According to r²SCAN, intermetallic Y2Al3 (Immm) has an electrons per atom (filled shells, Y 4d) of 2.1, a band centre from the Fermi level (filled shells, Y 4d) of -1.52 eV, an electrons per atom (filled shells, Al 3p) of 2.3 and a band centre from the Fermi level (filled shells, Al 3p) of -2.53 eV.

At the r2SCAN+rVV10 level, intermetallic Sr2LaPaBi4 (P2/m) shows an electron mass (along b) of 3.1 m_e, an electron mass (at 6° from [101]) of 5.5 m_e and an electron mass (at 6° from [10−1]) of 27 m_e.

At the r²SCAN level, La11Y5O24 (C2) shows an elastic constant (C11) of 188 GPa, an elastic constant (C12) of 95.9 GPa, an elastic constant (C13) of 85.7 GPa, an elastic constant (C22) of 175 GPa, an elastic constant (C23) of 99.0 GPa and an elastic constant (C33) of 193 GPa.

At the r²SCAN level, intermetallic La4MgAg5 (P4/mmm) shows an energy of formation of -0.22 eV/atom.

According to r2SCAN+U, RbKUCl6 (rubidium potassium uranium chloride) (P-31c) has an other spins edge below the valence band top of 1.53 eV and an other spins edge above the conduction band bottom of 0.90 eV.

According to r²SCAN, La2GeSi (Amm2) has an electrons per atom (filled shells, La 5d) of 2.2, a band centre from the Fermi level (filled shells, La 5d) of -1.94 eV, an electrons per atom (filled shells, La 4f) of 0.1, a band centre from the Fermi level (filled shells, La 4f) of -1.68 eV, an electrons per atom (filled shells, Ge 4s) of 1.3 and a band centre from the Fermi level (filled shells, Ge 4s) of -8.63 eV.

At the r2SCAN+rVV10 shifted to the HSE06 gap level, SrMg2As2 (P-3m1) shows a refractive index at long wavelengths of 2.76, an electronic permittivity of 7.62, a refractive index at 589 nm of 3.13, a birefringence at long wavelengths of 0.041, a birefringence at 589 nm of 0.065 and an onset of direct absorption at 1 per μm of 2.43 eV.

According to r²SCAN, intermetallic LaNbIr2Al (I-4m2) has an interband ε2 (0.5 eV) of 62, an interband ε2 (0.75 eV) of 43, an interband ε2 (1 eV) of 32, an interband ε2 (1.25 eV) of 22, an interband ε2 (1.5 eV) of 19 and an interband ε2 (2 eV) of 16.

According to r²SCAN, intermetallic Mg3Zn2In2 (C2/m) has a nearest neighbours (Zn–Zn) of 2.61 Å, a nearest neighbours (Mg–Zn) of 2.80 Å and a nearest neighbours (Zn–In) of 2.85 Å.

According to r²SCAN, intermetallic NbMoPd4 (Pmmm) has a colour CIELAB (L*) of 80, a colour CIELAB (a*) of 2, a colour CIELAB (b*) of -1 and a colour CIELAB (C*) of 2.

According to r²SCAN, SrAgAl2Si (strontium silver aluminum silicide) (Imm2) has a resistivity times mean free path along worst axis of 40.2 ×10⁻¹⁶ Ω m².

At the r²SCAN level, intermetallic LaRhIn5 (P4/mmm) shows a plasma frequency of 4.71 eV, a rms Fermi velocity of 7.90 ×10⁵ m/s, a resistivity times mean free path of 18.7 ×10⁻¹⁶ Ω m², a lowest plasma frequency of 3.99 eV, a highest plasma frequency of 5.04 eV and a resistivity times mean free path along best axis of 16.5 ×10⁻¹⁶ Ω m².